Simulation summary

Calculations on greenockite (CdS) (ε_[1-100] = -0.5%, uniaxial) with HSE06 yield a mean electron effective mass of 0.17 electron masses. As measured, unstrained CdS (P63mc) has an electron mass of 0.2 m_e (at Γ).
Calculations on H3PO4 (Cm) (at 4 GPa) with HSE06+D3 yield a mean electron effective mass of 0.49 electron masses.
With PBEsol, we obtain for Na2ThSb2 (P-3m1) a mean electron effective mass of 0.50 electron masses.
Calculations on SnS2 (R-3m, no. 166) (under 2 GPa pressure) with r2SCAN+D3(BJ) yield a mean electron effective mass of 0.42 electron masses.
Calculations on ordered Mg0.25Cd0.75Te (R3m, no. 160) with PBEsol yield a mean electron effective mass of 0.08 electron masses.
Calculations on HgCoC4N4Se4 (I-4, no. 82) (+1.6% biaxial strain in (001), no Poisson relaxation) with HSE06 yield a mean electron effective mass of 4.11 electron masses.
Calculations on SrCu2SiS4 (P-42c) with r2SCAN (remark: doubtful) yield a mean electron effective mass of 0.30 electron masses.
With rev-vdW-DF2, we obtain for ordered W0.5Mo0.5Te2 (Amm2, no. 38) (remark: doubtful) a mean electron effective mass of 0.50 electron masses.